Computed values

We ran PBE+D3(BJ) on 4H-stannic selenide (P6₃mc) (-4.5% biaxial strain in the (0001) plane, other dimensions held) and found that its E_strain is 47.98 meV per atom and its mean biaxial stress (tension positive) is -7.380 GPa.